DFT results

Formula  Symmetry  System  Functional  Strain energy per atom [meV atom⁻¹]  Average in-plane stress (tensile positive) [GPa]
As3Cu2PY2Zn2  Cm  ε_biax = -2% in the (001) plane  DFT (PBEsol)  4.234  -1.974